Calculated properties

We ran TASK on interstitial H near the SiO2/Si0.75Ge0.25(110) interface, with the Si0.75Ge0.25 strained to Si (8.5 Å into Si0.75Ge0.25 from interface 2, Si coordination 2 (charge +1) and 1 (charge -1)) (remark: one site in one model; shallow levels aren't counted) and found that its stable charge with the Fermi level at the VBM of Si0.75Ge0.25 is 1 e and its stable charge with the Fermi level at the CBM of Si0.75Ge0.25 is -1 e.
When a near-interface hydrogen interstitial in HfO2/SiO2/strained Si0.75Ge0.25(001) (lattice-matched in plane to Si) (0.7 Å into the amorphous SiO2 from interface 4, the lower (001) face of Si0.75Ge0.25 against SiO2, bonded to 1 O at charge +1, bonded to 1 Si at charge -1) is calculated with HSE06 hybrid DFT (remark: one site in one model; shallow levels aren't counted; its depth differs with its charge), the stable charge with the Fermi level at the VBM of Si0.75Ge0.25 is 1 e and the stable charge with the Fermi level at the CBM of Si0.75Ge0.25 is -1 e.